Computed values

RuRh5Pd2 (space group I4/mmm) was studied in r²SCAN, where its ruthenium electric field gradient (V_zz) equals -0.72 ×10²¹ V/m², its η_Q(Ru) equals 0.00, its magnitude of the Ru quadrupole coupling constant equals 7.97 MHz, its Ru NQR frequency ν_NQR (highest line) equals 2.39 MHz, its palladium electric field gradient (V_zz) equals 1.70 ×10²¹ V/m² and its η_Q(Pd) equals 0.00.
Within HSE, HfPdSr2O6 (space group P21/c) is found to have a theoretical energy gap of 3.06 eV.